Computed values

La2Pd2GeAs [P-6m2, no. 187] / PET-OMAD-S (machine-learned potential) / shear modulus (VRH average): 28.71 GPa / Hill-averaged Young's modulus: 77.94 GPa / elastic stiffness constant C11: 155.1 GPa / elastic stiffness constant C12: 100.6 GPa / elastic stiffness constant C13: 64.31 GPa / elastic stiffness constant C33: 97.22 GPa
lithium iridium selenide (LiIrSe2) [R-3m, no. 166], -3% biaxial strain parallel to (11-20) / GGA-PBEsol / frequency of the lowest Γ-point optical mode (negative values denote imaginary frequencies): 115.7 1/cm
Al6P2As3Sb [P3m1] / r2SCAN meta-GGA (remark: without LO-TO splitting) / highest-frequency Γ mode without LO–TO splitting: 449 1/cm
Na2ZnSnSeTe3 [Cm, no. 8] / MACE-MPA-0 (machine-learned potential) / volume: 35 A^3/atom
calcium bismuth oxide (CaBi2O4) [C2/m, no. 12] / r2SCAN meta-GGA / lattice constant a: 11.24 Å / b: 3.519 Å / lattice constant c: 6.653 Å / density: 7.148 g/cm³ / average nearest-neighbor distance ⟨d_NN⟩: 2.187 Å / lattice parameter β (conventional cell): 112.8 deg
WNi3Cu2 [P4/mmm], on the lattice of WNi3Zn2 / r2SCAN meta-GGA / ρ(300 K): 15 μΩ cm
sodium bismuth disulfide [R-3m, no. 166] / HSE06 hybrid DFT / volume: 24 A^3/atom
niobium silicide (NbSi) [Pnma, no. 62] / GGA-PBEsol / volume: 15 A^3/atom
MoWFe8 intermetallic [Cmmm, no. 65] / PBEsol+DMFT / largest screened d-shell local moment in the paramagnetic phase: 2.012 μB / maximum short-time (τ = 0) d-shell moment: 2.476 μB
BaSc2Y [P4/mmm] / GGA-PBEsol / K_0: 23 GPa
B-ditantalum pentoxide, P = 3 GPa / r2SCAN meta-GGA / static dielectric constant κ: 31 [observed: Ta2O5 (phase not stated) at ambient pressure: static permittivity 25 (298 K, approximate)]
manganese monotelluride [Cmc21, no. 36], under uniaxial strain of +2.4% in the [100] direction / DFT-LDA / net spin moment: 0.0 μB/atom